First-principles data

| crystal | space group | case | theory | remark | energy of substitution [eV] |
|---|---|---|---|---|---|
| ordered SnS1.5Se0.25Te0.25 | Cm | Ga_Sn defect (next to 5 S and 1 Te), 1 out of 8 | r²SCAN+rVV10 | doubtful: it includes the strain energy of another functional's geometry | 0.54 |